compound	space group	theory	remark	heat of formation [eV per atom]
Ca3Cd2Al	P4/mmm	HSE06 hybrid DFT	doubtful: it includes the strain energy of another functional's geometry	-0.3
Hf₂Ta₂C₃N	Pmmm	HSE06 hybrid DFT	doubtful: it includes the strain energy of another functional's geometry	-1.1
HfTiAuCu	P4mm	optB88-vdW	doubtful: it includes the strain energy of another functional's geometry	-0.4
Lu3GaInN5	Imm2	r2SCAN meta-GGA	-	-1.2
Sc₂YAl₃N₆	P3m1	r2SCAN meta-GGA	-	-1.6
ZrAu₂	I4/mmm	OFR2	-	-0.6
MgFeGa	I4mm	SevenNet-0 (machine-learned potential)	not the ground state	0.0
Ba₂Pb₃SnS₆	C2	PET-MAD-S 1.6 (machine-learned potential)	-	-1.2
ZrPt₂SSe₅	P3m1	r2SCAN meta-GGA	doubtful: it includes the strain energy of another functional's geometry	-0.8
Y₄SiGeS₂	I-4m2	DFT-LDA	-	-1.6
Zr6PtSi2	P-62m	r2SCAN meta-GGA	-	-0.8
Sc3AlC	Cmmm	MACE-MPA-0 (machine-learned potential)	-	-0.5